crystal  symmetry  method  formation energy [eV per atom]
AuCdO2  P-1  r2SCAN  -0.71